amorphous Ga-Zn oxide (Ga:Zn = 1:5), Ga atom (with a share of the trapped electrons; neighbours O at 1.88, 1.88 and 1.99 Å; nearest metal Zn at 2.50 Å; 2.54 Å from the defect) at interstitial H (charge -1; as a hydroxyl; nearest metals Zn at 2.3 Å, Zn at 2.4 Å, Zn at 2.5 Å, Ga at 2.5 Å and Zn at 2.7 Å) by r²SCAN ΔSCF (remark: not checked against measurements; a learned potential made the glass; metals trap two of the electrons, and in HSE06 such forms are almost never as stable as charge +1; includes a lasting rearrangement of the glass; without the cell's charged background, about 0.2 eV higher per unit of positive charge) => Ga 2p core-level binding energy shift relative to the Ga average in the defect-free film -0.20 eV
amorphous indium gallium zinc oxide with an atomic ratio of In:Ga:Zn = 3:2:1, Ga atom (neighbours O at 1.86, 1.88, 1.94 and 2.10 Å; H at 1.63 Å; nearest metal Zn at 3.12 Å; 1.63 Å from the defect) at an O vacancy holding one H (charge +1; as H on metal; the missing O was bonded to 1 In, 2 Ga and 1 Zn; nearest metals Ga at 1.8 Å, In at 2.0 Å, Ga at 2.6 Å, Zn at 3.1 Å and Ga at 3.2 Å) by r²SCAN ΔSCF (remark: not checked against measurements; a learned potential made the glass; without the cell's charged background, about 0.2 eV higher per unit of positive charge) => Ga 2p core-level binding energy shift relative to the Ga average in the defect-free film 0.00 eV
m-ZrO₂, Ga_{Zr}–F_{O} pair, charge -2, on the O site with 3 Zr at 2.05 to 2.16 Å, atom: Ga with 5 O at 2.05 to 2.62 Å and 1 F at 2.34 Å, part of the defect by PBEsol ΔSCF on r²SCAN geometries (remark: such values missed their lab check, which had only other elements) => Ga 2p core-level shift with respect to Ga_Zr in the -1 charge state -1.95 eV
pseudomorphic Al₀.₂₅Ga₀.₇₅N/GaN(0001), Ga atom (bonded to 3 N at 1.96 to 2.06 Å and 1 Ga at 2.76 Å; 2.3 Å from the defect's centre; 0.9 Å into the GaN from the interface at the Ga face (0001) of GaN) at an N vacancy with added F (charge 0; 2.2 Å into the GaN from the interface at the Ga face (0001) of GaN) in a stack by PBEsol ΔSCF on HSE06 geometries (remark: atoms' shifts narrowly missed their lab check; one small model of the interface; the alloy is an ordered stand-in) => Ga 2p CLS vs. the same atom with the defect absent -0.31 eV, initial-state term of ΔEB(Ga 2p) relative to the same atom in the defect-free model 0.07 eV, contribution of final-state screening to the gallium 2p XPS shift compared with the same atom without the defect -0.38 eV
amorphous gallium zinc oxide with an atomic Ga:Zn ratio of 2:1, Ga atom (neighbours O at 1.83, 1.87 and 1.92 Å; H at 1.65 Å; nearest metal Ga at 3.09 Å; 1.62 Å from the defect) at an O vacancy holding one H (charge -1; as H on metal; the missing O was bonded to 2 Ga and 2 Zn; nearest metals Ga at 1.6 Å, Ga at 2.1 Å, Zn at 2.4 Å, Zn at 3.3 Å and Zn at 3.4 Å) by HSE06 ΔSCF on r²SCAN geometries (remark: not checked against measurements; a learned potential made the glass; metals trap two of the electrons; includes a lasting rearrangement of the glass; without the cell's charged background, about 0.2 eV higher per unit of positive charge) => Ga 2p core-level binding energy shift relative to the Ga average in the defect-free film -0.04 eV
amorphous In-Ga-Zn oxide (In:Ga:Zn = 2:1:2), nearest metal to an H on metal at an O vacancy holding one H (charge +1) by LAK ΔSCF on r²SCAN geometries (remark: not checked against measurements; a learned potential made the glass; without the cell's charged background, about 0.2 eV higher per unit of positive charge; some sites include a lasting rearrangement of the glass) => Ga 2p BE shift vs. the defect-free film's Ga mean (average of 9 Ga sites) 0.34 eV, min. ΔBE(Ga 2p) (9 Ga sites, vs. mean Ga BE of the defect-free film) 0.11 eV, Ga 2p chemical shift with respect to the average Ga 2p binding energy in the defect-free film, highest of 9 sites where that atom is gallium 0.51 eV, In 3d BE shift vs. the defect-free film's In mean (average of 4 In sites) 0.08 eV, min. ΔBE(In 3d) (4 In sites, vs. mean In BE of the defect-free film) -0.14 eV, In 3d chemical shift with respect to the average In 3d binding energy in the defect-free film, highest of 4 sites where that atom is indium 0.31 eV
a-InGaZnO₄ (low density, 4.75 g/cc), Ga atom (neighbours O at 1.82, 1.87, 2.04 and 2.12 Å; H at 1.69 Å; nearest metal Zn at 2.72 Å; 1.67 Å from the defect) at an O vacancy holding one H (charge +1; as H on metal; the missing O was bonded to 2 In and 1 Ga; nearest metals Ga at 1.7 Å, In at 2.2 Å, In at 2.3 Å, Ga at 3.0 Å and Zn at 3.1 Å) by HSE06 ΔSCF on r²SCAN geometries (remark: not checked against measurements; a learned potential made the glass; without the cell's charged background, about 0.2 eV higher per unit of positive charge) => Ga 2p core-level binding energy shift relative to the Ga average in the defect-free film -0.14 eV
amorphous indium gallium oxide with an atomic In:Ga ratio of 1:5, Ga atom (with a share of the trapped electrons; neighbours O at 1.97, 2.00, 2.08 and 2.10 Å; nearest metal Ga at 2.52 Å; 1.55 Å from the defect) at an O vacancy with one H 2.2 Å away (charge -1; as H on metal; the missing O was bonded to 3 Ga; the metals nearest to the vacant site are Ga at 1.5 Å, Ga at 1.6 Å, Ga at 2.2 Å, In at 3.2 Å and Ga at 3.4 Å) by r²SCAN ΔSCF (remark: not checked against measurements; a learned potential made the glass; metals trap two of the electrons, and in HSE06 such forms are almost never as stable as charge +1; without the cell's charged background, about 0.2 eV higher per unit of positive charge) => Ga 2p core-level binding energy shift relative to the Ga average in the defect-free film -0.22 eV
amorphous indium gallium oxide with an atomic In:Ga ratio of 1:1, Ga atom (with a share of the trapped electrons; neighbours O at 1.86, 1.88 and 2.13 Å; nearest metal Ga at 2.58 Å; 1.56 Å from the defect) at an O vacancy holding one H (charge -1; as H on metal; the missing O was bonded to 1 In and 2 Ga; nearest metals Ga at 1.6 Å, Ga at 1.6 Å, In at 2.3 Å, In at 3.4 Å and Ga at 3.6 Å) by LAK ΔSCF on r²SCAN geometries (remark: not checked against measurements; a learned potential made the glass; metals trap two of the electrons, and in HSE06 such forms are almost never as stable as charge +1; without the cell's charged background, about 0.2 eV higher per unit of positive charge) => Ga 2p core-level binding energy shift relative to the Ga average in the defect-free film -0.27 eV
GaN/Si₃N₄ heterostructure formed on the polar surfaces of GaN, Ga atom (bonded to 3 N at 1.98 to 2.06 Å and 1 Ga at 2.61 Å; 1.8 Å from the defect's centre; 6.1 Å into the GaN from the interface at the Ga face (0001) of GaN) at an N vacancy (charge -1; 6.0 Å into the GaN from the interface at the N face (000-1) of GaN) in a stack by r²SCAN ΔSCF on HSE06 geometries (remark: atoms' shifts narrowly missed their lab check; one small model of the interface) => Ga 2p XPS chemical shift relative to the average binding energy inside defect-free GaN -0.90 eV
Si3N4 on the polar faces of Al0.25Ga0.75N, Ga atom (bonded to 3 N at 2.01 to 2.03 Å; 1.8 Å from the defect's centre; 5.8 Å into the Al0.25Ga0.75N from the interface at the metal face (0001) of Al0.25Ga0.75N) at an N vacancy (charge 0; spin moment 1 μB; 5.8 Å into the Al0.25Ga0.75N from the interface at the N face (000-1) of Al0.25Ga0.75N) in a stack by r²SCAN ΔSCF on HSE06 geometries (remark: atoms' shifts narrowly missed their lab check; one small model of the interface; the mean of any spin-split line) => Ga 2p CLS vs. the same atom with the defect absent -0.76 eV
amorphous indium gallium zinc oxide with an atomic ratio of In:Ga:Zn = 2:3:1, Ga atom (with a share of the trapped electrons; neighbours O at 1.86, 1.90 and 1.93 Å; nearest metal In at 2.69 Å; 4.2 Å from the defect) at an O vacancy holding one H (charge -1; as H on metal; the missing O was bonded to 1 In, 1 Ga and 2 Zn; nearest metals Zn at 1.8 Å, Zn at 1.9 Å, Ga at 2.1 Å, In at 2.4 Å and In at 3.4 Å) by HSE06 ΔSCF on r²SCAN geometries (remark: not checked against measurements; a learned potential made the glass; metals trap two of the electrons, and in HSE06 such forms are almost never as stable as charge +1; without the cell's charged background, about 0.2 eV higher per unit of positive charge) => Ga 2p core-level binding energy shift relative to the Ga average in the defect-free film -0.63 eV